- C on Si's site near the interface of SiO2 on 4H-SiC(11-20), 0.6 Å into the amorphous SiO2 from interface 2, at a site bonded to 1 C + 3 O: hybrid DFT (HSE06) (remark: one site in one model) spin-only total magnetic moment of the supercell, charge state +1 1 μB, C–O bond length, the shortest bond of the C atom, in charge state +1 1.265 Å, IAO partial charge on C (charge state +1) 0.78 e, largest Hirshfeld-projected spin on any one atom, an C atom, charge state +1 0.58 μB
- oxygen interstitial near the heterointerface of an amorphous HfO2 film on amorphous SiO2, a-HfO2, distance to interface 2 = 2.1 Å, q = 0: bonds to 1 Hf + 1 Si, q = -2: bonds to 2 Hf + 1 Si: hybrid DFT (HSE06) (remark: one site in one model; its depth differs with its charge) spin-only total magnetic moment of the supercell, charge state -2 0.00 μB, O–Si bond length, the shortest bond of the O atom, in charge state -2 1.616 Å, IAO partial charge on O (charge state -2) -0.85 e
- Al_Si near the Si3N4/Al0.25Ga0.75N heterointerface on the polar faces, 2.6 Å into amorphous Si3N4 from interface 1 (metal-polar Al0.25Ga0.75N(0001)/Si3N4), site bonded to 4 N: hybrid DFT (HSE06) (remark: one site in one model; the defect moves or rebonds away from this site) spin-only total magnetic moment of the supercell, charge state +1 0.00 μB, Al–N bond length, the shortest bond of the Al atom, in charge state +1 1.756 Å, IAO partial charge on Al (charge state +1) 1.02 e